Calculated properties

Compound, Symmetry, Functional, Remark, Energy of mixing from CuGaSe2 and CuGaS2 in the I-42d structure [meV/atom]
CuGaSeS, Cc, vdW-DF3-opt2, doubtful: it includes the strain energy of another functional's geometry, 4.360